Calculated properties

Task: estimate the r2SCAN+rVV10 with HSE06 band edges result for cubic PbSe(100) on a SiO2(001) [P41212] substrate.
Answer: valence offset (film less substrate) 3.88 eV

Q: What does r2SCAN+rVV10 give for tetragonal AlInP2(001) [zincblende (100)] on a zinc-blende BeTe(100) substrate, lattice match 2 (remark: not checked against measurements)?
A: The valence offset (film less substrate) is -0.81 eV and the conduction offset (film less substrate) is -1.04 eV.